Task: estimate the DFT (r2SCAN) result for YMg2Ru (Cmcm, orthorhombic).
Answer: volume 21.3 Å3/atom